PBEsol run on Si(001)-2×1 surface without adsorbates, band of the Sn-H stretch of SnH3 bonded to Si (the lower in wavenumber of 2 such; one mode per cell) at the reacting site after the step SnH4(g) → SnH3* + H* (at the two atoms of one dimer (bare Si and bare Si)), 2.4 nm² cell (remark: not checked against measurements; the product may have lower forms) finished: out-of-plane IR intensity per cell = 0.2 km/mol
r2SCAN+rVV10 run on amorphous SiO2 slab bearing 4.1 OH per square nanometer of surface, band of the symmetric C-H stretch of CH3 bonded to N (2 modes per cell) at the reacting site before the step O-H* + O-SiMe2(NMe2)* → (O)2SiMe2* + HNMe2 (earlier: SiMe2(NMe2)2 binds at O-H and loses NMe2 as HNMe2), 1.5 nm² cell (remark: not checked against measurements; one small patch, and a learned potential made the glass) finished: out-of-plane IR intensity per cell = 100 km/mol